Calculated properties

* oxidation of the Si–H bond in SiH$_3$-H by peracetic acid in aqueous solution, 3 further explicit waters, etchant at 1 mol/L, one-step oxidation: r2SCAN-D4/SMD//B3LYP-D4 (remark: this method missed its lab check) ΔG‡(25 °C, largest rise from reactants or any earlier minimum) 91.4 kJ mol⁻¹, log10 of the Eyring rate constant per bond (s⁻¹) at 25 °C and 1 M etchant -3.2
* Si-O bond breaking by acid hydrolysis (H$_3$O⁺, aqueous) in the Si(OH)$_3$-OSi(OH)$_3$ cluster model of SiO$_2$, no further explicit waters, etchant at 1 mol/L, associative path: ωB97M-V/SMD//B3LYP-D4 (remark: this method missed its lab check; with so few waters the separated reactants lie too high, so the etchant seems too reactive) ΔG‡(25 °C, largest rise from reactants or any earlier minimum) 87.8 kJ mol⁻¹, log10 of the Eyring rate constant per bond (s⁻¹) at 25 °C and 1 M etchant -2.6, log10 of the bimolecular Eyring rate constant per bond (L mol⁻¹ s⁻¹, 25 °C, dilute limit) 0.1